PET-OMat-S (machine-learned potential) predicts that SnZn3S4 (P4/mmm) has a wavenumber of the lowest-lying optical phonon at the Brillouin zone centre (negative if imaginary) of -120.3 cm^-1.
PET-OMat-S (machine-learned potential) gives Ti2ZnSn (Pmmm) a wavenumber of the lowest-lying optical phonon at the Brillouin zone centre (negative if imaginary) of 106.0 cm^-1.